Calculated properties

| crystal | case | theory | remark | EB, positive when bound, relative to interstitial H 6.9 Å deep in amorphous InGaZn4O7, EF = E_VBM of amorphous InGaZn4O7 [eV] | binding energy relative to interstitial H 6.9 Å into amorphous InGaZn4O7, bound positive, midgap Fermi level of amorphous InGaZn4O7 [eV] | hydrogen binding energy with respect to interstitial H 6.9 Å into amorphous InGaZn4O7 (positive = bound), Fermi level at the conduction-band minimum of amorphous InGaZn4O7 [eV] |
|---|---|---|---|---|---|---|
| C_O with added H near the a-Al2O3/a-InGaZn4O7 interface | 1.9 Å deep in a-InGaZn4O7, measured from interface 1 | DFT-r2SCAN | one site in one model; includes a wider rearrangement of the stack; an unsure charge correction; the passivant doesn't stay bonded at the defect; not checked against measurements | -0.84 | -0.84 | -0.84 |